Computed values

1. F-doped silicon oxide (SiOF) with 7 at.% F (amorphous Si36F8O68 model), reaction Si-F + HF → Si-F + HF of one molecule with one Si-F bond, minimum over the sampled bonds of this type: PBE0-D3(BJ) on r2SCAN+rVV10 geometries (remark: the same calculation in r2SCAN+rVV10 missed its lab check on reaction energies; the glass is a bond-switching model; an exchange, so it measures only a rearrangement of the glass) reaction energy (from the free gas and the empty glass, with the by-product removed to the gas, negative if favourable) 0.00 eV
2. pristine TiN(100), reaction HexSH → SH* + C6H13* (HexSH = hexanethiol), in-plane cell area 1.16 nm²: rev-vdW-DF2//r2SCAN+rVV10 (remark: not checked against measurements) reaction energy (from the separated reactants to the adsorbed products) -1.52 eV
3. reaction NH* → H* + N* on Sc/Si-terminated ScSi(010) (axes c < a < b): RPBE//rev-vdW-DF2 (remark: not checked against measurements; the program warned about an electronic state) reaction energy (each species adsorbed separately) 0.07 eV
4. scission of surface-bound CoH(PF3) into surface-bound CoH and PF3 on Co(0001): RPBE//rev-vdW-DF2 (remark: this method puts whole depositions too far uphill; a ligand is bound by another atom than usual) reaction energy (each species adsorbed separately) -0.05 eV
5. *CH3CHC → *CH2CHC + *H on TaSi2(10-12) (Si-terminated): r2SCAN+rVV10//rev-vdW-DF2 (remark: not checked against measurements; the surface itself rearranges) reaction energy (each species adsorbed separately) -0.14 eV
6. elementary step CpAl(N(CH3)2)2* → CpAl(N(CH3)2)* + N(CH3)2* over RhAl(110) with mixed Al/Rh termination: r2SCAN+rVV10//rev-vdW-DF2 (remark: this method puts whole depositions too far uphill) reaction energy (each species adsorbed separately) 0.21 eV
7. elementary step Al(CH3)3Cl* + Ti(CH3)Cl2* → Ti(CH3)2Cl2* + Al(CH3)2Cl* on the Al-terminated (110) surface of γ-TiAl: optB88-vdW//rev-vdW-DF2 (remark: this method puts whole depositions too far uphill) reaction energy (each species adsorbed separately) -0.76 eV
8. *SiH2I → *SiH2 + *I on CoSi2(111) (Si-terminated): r2SCAN+rVV10//rev-vdW-DF2 (remark: not checked against measurements) reaction energy (each species adsorbed separately) -0.56 eV